First-principles data

1. low-temperature trivanadium pentoxide: r2SCAN+U and PBEsol+U electronic contribution to the dielectric constant 10.3, ionic contribution to the dielectric constant 10.3, refractive index n 3.21, birefringence Δn 0.419, reflectance in the transparent region below the gap 0.275, electronic polarizability αe 14.9 Å³ per formula unit; vs lab value: electronic permittivity 3.3 (semiconducting low-temperature phase, single crystal, 296 K, reflectance spectra)
2. iridium pernitride (IrN2) [P21/c]: HSE06 electronic contribution to the dielectric constant 13.5, refractive index n 3.68, birefringence Δn 0.534, reflectance in the transparent region below the gap 0.328, electronic polarizability αe 5.29 Å³ per formula unit
3. SnBe2SiAs4 [I-4]: HSE06 electronic contribution to the dielectric constant 10.2, refractive index n 3.19, birefringence Δn 0.051, reflectance in the transparent region below the gap 0.273, electronic polarizability αe 29.6 Å³ per formula unit
4. Zr2Ag3F14 [P-1]: HSE06 electronic contribution to the dielectric constant 2.74, refractive index n 1.66, birefringence Δn 0.180, reflectance in the transparent region below the gap 0.061, electronic polarizability αe 24.9 Å³ per formula unit
5. CrHfTiO6 [P42nm]: r2SCAN+U and HSE06 (remark: has imaginary modes) electronic contribution to the dielectric constant 6.21, refractive index n 2.49, birefringence Δn 0.017, reflectance in the transparent region below the gap 0.183, electronic polarizability αe 14.7 Å³ per formula unit, ωLO,max 819 cm-1
6. (H3O)In(HPO3)2 [P63mc]: r2SCAN and r2SCAN+rVV10 (remark: has imaginary modes) electronic contribution to the dielectric constant 2.58, refractive index n 1.61, birefringence Δn 0.100, reflectance in the transparent region below the gap 0.054, electronic polarizability αe 13.3 Å³ per formula unit, ωLO,max 3387 cm-1
7. KH2PO2 [C2/c]: r2SCAN electronic contribution to the dielectric constant 2.31, ionic contribution to the dielectric constant 2.13, refractive index n 1.52, birefringence Δn 0.022, reflectance in the transparent region below the gap 0.043, electronic polarizability αe 6.13 Å³ per formula unit
8. Sn6SiO8 [F-43m]: HSE06 electronic contribution to the dielectric constant 4.81, refractive index n 2.19, birefringence Δn 0.000, reflectance in the transparent region below the gap 0.140, electronic polarizability αe 37.1 Å³ per formula unit
9. double perovskite BiYSr2O6: r2SCAN electronic contribution to the dielectric constant 4.16, ionic contribution to the dielectric constant 14.1, refractive index n 2.04, birefringence Δn 0.013, reflectance in the transparent region below the gap 0.117, electronic polarizability αe 18.2 Å³ per formula unit
10. VZrF6 [Fm-3m]: r2SCAN+U and HSE06 electronic contribution to the dielectric constant 2.19, ionic contribution to the dielectric constant 2.35, refractive index n 1.48, birefringence Δn 0.000, reflectance in the transparent region below the gap 0.038, electronic polarizability αe 9.24 Å³ per formula unit
11. MnNa2F5 [P21/c]: HSE06 electronic contribution to the dielectric constant 2.03, refractive index n 1.42, birefringence Δn 0.034, reflectance in the transparent region below the gap 0.031, electronic polarizability αe 6.26 Å³ per formula unit
12. Cd2Rb3Cl7 [I4/mmm]: HSE06 electronic contribution to the dielectric constant 2.77, refractive index n 1.66, birefringence Δn 0.014, reflectance in the transparent region below the gap 0.062, electronic polarizability αe 31.2 Å³ per formula unit
13. nickelblödite (Na2Ni(SO4)2·4H2O): r2SCAN+U and HSE06 electronic contribution to the dielectric constant 2.30, ionic contribution to the dielectric constant 3.16, refractive index n 1.52, birefringence Δn 0.005, reflectance in the transparent region below the gap 0.042, electronic polarizability αe 17.5 Å³ per formula unit; vs lab value: refractive index 1.514 (at 589 nm, least principal value)
14. MgB9N [R-3m]: r2SCAN electronic contribution to the dielectric constant 6.92, ionic contribution to the dielectric constant 7.83, refractive index n 2.63, birefringence Δn 0.110, reflectance in the transparent region below the gap 0.202, electronic polarizability αe 13.7 Å³ per formula unit
15. AgYSeS [P21]: HSE06 electronic contribution to the dielectric constant 6.90, refractive index n 2.63, birefringence Δn 0.124, reflectance in the transparent region below the gap 0.201, electronic polarizability αe 14.7 Å³ per formula unit
16. SnInAgS4 [Imma]: r2SCAN electronic contribution to the dielectric constant 7.45, ionic contribution to the dielectric constant 5.49, refractive index n 2.73, birefringence Δn 0.035, reflectance in the transparent region below the gap 0.215, electronic polarizability αe 25.8 Å³ per formula unit
17. monoclinic lithium manganese sulfate: HSE06 electronic contribution to the dielectric constant 2.40, refractive index n 1.55, birefringence Δn 0.016, reflectance in the transparent region below the gap 0.046, electronic polarizability αe 12.0 Å³ per formula unit
18. KMoO5PCl [P4/nmm]: HSE06 electronic contribution to the dielectric constant 2.81, refractive index n 1.68, birefringence Δn 0.054, reflectance in the transparent region below the gap 0.064, electronic polarizability αe 13.8 Å³ per formula unit
19. LiCsN2H4S2O6 [P-1]: HSE06 electronic contribution to the dielectric constant 2.27, refractive index n 1.51, birefringence Δn 0.011, reflectance in the transparent region below the gap 0.041, electronic polarizability αe 14.4 Å³ per formula unit
20. stillwellite-type calcium borophosphate: HSE06 electronic contribution to the dielectric constant 2.71, refractive index n 1.65, birefringence Δn 0.011, reflectance in the transparent region below the gap 0.060, electronic polarizability αe 7.39 Å³ per formula unit
21. KPbVO4 [Pnma]: r2SCAN (remark: has imaginary modes) electronic contribution to the dielectric constant 4.08, refractive index n 2.02, birefringence Δn 0.091, reflectance in the transparent region below the gap 0.114, electronic polarizability αe 13.6 Å³ per formula unit, ωLO,max 918 cm-1
22. CrFeCoO4 [Imma]: HSE06 electronic contribution to the dielectric constant 5.22, refractive index n 2.29, birefringence Δn 0.110, reflectance in the transparent region below the gap 0.153, electronic polarizability αe 10.2 Å³ per formula unit
23. Zr2Sr3O7 [I4/mmm]: HSE06 electronic contribution to the dielectric constant 3.78, refractive index n 1.94, birefringence Δn 0.013, reflectance in the transparent region below the gap 0.103, electronic polarizability αe 20.6 Å³ per formula unit
24. SrBON [P21/c]: r2SCAN electronic contribution to the dielectric constant 3.55, ionic contribution to the dielectric constant 6.61, refractive index n 1.88, birefringence Δn 0.131, reflectance in the transparent region below the gap 0.094, electronic polarizability αe 5.60 Å³ per formula unit
25. NaPTeO5 [P-1]: HSE06 electronic contribution to the dielectric constant 3.16, refractive index n 1.78, birefringence Δn 0.254, reflectance in the transparent region below the gap 0.078, electronic polarizability αe 10.6 Å³ per formula unit
26. zinc sulfate (ZnSO4) [F-43m]: HSE06 electronic contribution to the dielectric constant 1.94, refractive index n 1.39, birefringence Δn 0.000, reflectance in the transparent region below the gap 0.027, electronic polarizability αe 6.72 Å³ per formula unit; vs lab value: ZnSO4 (Pnma): refractive index 1.658 (298 K)
27. CdInPS [R3m]: r2SCAN and r2SCAN+rVV10 electronic contribution to the dielectric constant 7.39, ionic contribution to the dielectric constant 3.36, refractive index n 2.72, birefringence Δn 0.079, reflectance in the transparent region below the gap 0.214, electronic polarizability αe 16.4 Å³ per formula unit
28. BeCN2 [I-42d]: HSE06 electronic contribution to the dielectric constant 3.47, refractive index n 1.86, birefringence Δn 0.492, reflectance in the transparent region below the gap 0.091, electronic polarizability αe 4.06 Å³ per formula unit
29. SnIn2MgAs4 [I-42m]: r2SCAN and r2SCAN+rVV10 electronic contribution to the dielectric constant 11.0, ionic contribution to the dielectric constant 2.62, refractive index n 3.31, birefringence Δn 0.056, reflectance in the transparent region below the gap 0.287, electronic polarizability αe 40.7 Å³ per formula unit
30. AuYSe2 [Pmn21]: HSE06 electronic contribution to the dielectric constant 7.94, refractive index n 2.82, birefringence Δn 0.251, reflectance in the transparent region below the gap 0.227, electronic polarizability αe 16.6 Å³ per formula unit
31. antimony pentoxide (Sb2O5) [C2/c]: r2SCAN electronic contribution to the dielectric constant 4.55, ionic contribution to the dielectric constant 8.66, refractive index n 2.13, birefringence Δn 0.046, reflectance in the transparent region below the gap 0.131, electronic polarizability αe 10.5 Å³ per formula unit; vs lab value: refractive index 2 (at 589 nm)
32. SrCa(CO3)2 [Pmc21]: HSE06 electronic contribution to the dielectric constant 2.61, refractive index n 1.62, birefringence Δn 0.129, reflectance in the transparent region below the gap 0.055, electronic polarizability αe 10.3 Å³ per formula unit